Calculated properties

Si₂CGe (P6₃mc, no. 186) | hybrid DFT (HSE06) | atomic volume 15.2 Å³/atom
YAlF₆ (Fm3̄m, no. 225) | r²SCAN+D3(BJ) | ΔHf -4.14 eV/atom
Zr3TiO (Pm-3m) | HISS | bulk modulus 147 GPa
LaNi2B2 (C2/c) | DFT (PBEsol) | wavenumber of the lowest-lying optical phonon at the Brillouin zone centre (negative if imaginary) 107.3 cm^-1 | λe-ph 0.518 | average distance an electron travels between collisions at 300 K 3.355 nm
SrMgCu₂Ga₂ (P3̄m1, no. 164) | DFT (PBEsol) | wavenumber of the lowest-lying optical phonon at the Brillouin zone centre (negative if imaginary) 89.34 cm^-1 | phonon resistivity ρph perpendicular to c at T = 300 K 8.798 μΩ cm | phonon-limited electrical resistivity ρc at 300 K 94.85 μΩ cm | λe-ph 0.344 | average distance an electron travels between collisions at 300 K 10.94 nm
InGa₃As₃N (Pm, no. 6), +1.2% uniaxial strain along [001] | hybrid DFT (HSE06) | atomic volume 20.9 Å³/atom
ZnHOF (R3m), started as Cm | GW (G0W0@r²SCAN) | computed energy band gap 6.19 eV [experiment: ZnHOF (Pna21): optical gap 3.6 eV (298 K, direct transition assumed in Tauc analysis, UV-Vis Tauc plot)]
TiZn (P4/mmm, no. 123) | DFT (r2SCAN) | computed energy band gap 0.00 eV
Sn2AlNbO6 (Pmm2), on the lattice of Pb2AlNbO6 | SCAN+rVV10 | computed energy band gap 1.62 eV
Ti₃AuRh₂ (P4/mmm, no. 123) | DFT (PBEsol) | polycrystalline transverse sound velocity 2.262 km s⁻¹ | Debye temperature ΘD from the average sound velocity 307.4 K
HfZr₂CN₂ (Imm2, no. 44) | hybrid DFT (HSE06) | computed energy band gap 0.00 eV
AuGeTaO₅ (C2/c, no. 15), on the lattice of AgGeTaO5 | DSH+SOC | computed energy band gap 3.31 eV